CoMnNbRu (space group F4̄3m) by r2SCAN -> plasma energy ħω_p 2.66 eV, rms band velocity at the Fermi level 3.77 ×10⁵ m/s, λ × ρ0 30.0 ×10⁻¹⁶ Ω m², spin polarization of the current 48 %
In₅LaPd₂ (space group Immm) by r2SCAN -> average La Bader charge 1.57 e, average Pd Bader charge -1.03 e, average In Bader charge 0.10 e
LaNi₂ (space group P6/mmm) by r2SCAN -> intensity reflection coefficient at 450 nm 59 %, intensity reflection coefficient at 550 nm 59 %, intensity reflection coefficient at 633 nm 57 %, intensity reflection coefficient at 650 nm 57 %
Np₂Rb₂S₆U (space group C2/m) by HSE06 -> theoretical Eg (direct) 2.13 eV